Q: What does r²SCAN+U give for rhombohedral ZnNiO₂ (zinc nickel oxide) (space group R3̄m)?
A: The formation energy is -1.41 eV/atom.

Task: estimate the r²SCAN result for FeNi7 (space group P-6m2).
Answer: formation energy -0.02 eV/atom

Q: What does r²SCAN+rVV10 give for TiTa2O7 (space group Pnma)?
A: The formation energy is -3.18 eV/atom.

Q: What does r²SCAN+rVV10 give for triclinic Cr₂RuS₅ (chromium ruthenium sulfide) (space group P1̄)?
A: The formation energy is -0.85 eV/atom.